First-principles data

We ran r²SCAN+rVV10 on the reaction MoCl5 → MoCl4* + Cl* at a full inhibitor layer of pentanenitrile (bound by BuCN → C5H8N* + ½ H2; 2.6 per nm²), less one molecule per cell, on clean (110) surface of molybdenum (1.54 nm² cell) and found that its net Bader charge of the reacting Cl atom at the TS is -0.60 e.

When the etch step *TaCl3 + *Cl → TaCl4(g) (the Ta is an adatom, and takes Cl from the terrace) on Ta(110) at a terrace loading of 0.8 Cl/nm² (1.23 nm² cell) is calculated with r²SCAN+rVV10 (remark: its electronic state is in doubt), the Bader charge of the reacting Cl at the TS is -0.73 e.

When the ligand transfer Cl* + Al(CH3)3 → CH3* + AlCl(CH3)2, which hands CH3 to a top Hf atom (originally bonded to 4 O and 3 Cl) on chlorinated monoclinic HfO₂(1̄11) surface at a Cl coverage of 9.2 nm⁻² (1.31 nm² cell) is calculated with r²SCAN+rVV10 (remark: includes the strain of a crowded layer), the Bader charge of the reacting Cl at the TS is -0.81 e, the Bader charge of the reacting Al at the TS is 2.38 e and the Bader charge of the reacting C at the TS is -0.68 e.